Within r2SCAN with HSE06 band edges, a Mn-for-Ti substitution in monoclinic TiSi2O6 in C2/c, No. 15 (defect formation energy minimized over growth conditions) (remark: further charges may be stable) is found to have a charge-state 0 formation energy (EF at the VB maximum) of 0.77 eV.